Computed values

anatase TiO<sub>2</sub> supercell of 16 formula units with 1 Ga and 1 Sb substituting for Ti, most favorable arrangement found, cell and ions relaxed, space group Pm, axes referred to ideal anatase, a ≤ b
functional: PBEsol
remark: the same calculation in PBEsol on the r2SCAN+rVV10 structure missed its lab check
aa component of the electronic dielectric tensor: 6.40
ε<sub>∞</sub> along b: 6.34
c-axis electronic dielectric constant: 5.95

perovskite BaZrO3 with 1 Cd for Ba in 8 formula units, stress-free, space group Pm, pseudocubic axes a ≤ b ≤ c
functional: PBEsol on r²SCAN+rVV10 geometries
remark: this method missed its lab check
aa component of the electronic dielectric tensor: 4.99
ε<sub>∞</sub> along b: 5.08
c-axis electronic dielectric constant: 4.96